First-principles data

compound, system, functional, remark, result
nitrogen in place of oxygen plus added hydrogen close to where amorphous Al2O3 meets the (001) surface of bixbyite-phase In2O3, "in bixbyite In2O3, 7.2 Å from interface 1", r²SCAN, one site in one model; this method missed its lab check, N-H bond length (charge state 0) 1.024 Å; harmonic N-H stretch wavenumber (charge state 0) 3362 cm-1; anharmonic N-H stretch wavenumber (charge state 0) 3199 cm-1; harmonic N-D stretch wavenumber (charge state 0) 2456 cm-1; anharmonic N-D stretch wavenumber (charge state 0) 2369 cm-1
CHCOH* on Ru(10-15), -, RPBE//rev-vdW-DF2, the same calculation in rev-vdW-DF2 missed its lab check, "adsorption energy (negative if bound) -2.87 eV; formation energy (against CH4(g), H2O(g) and H2(g)) 2.77 eV"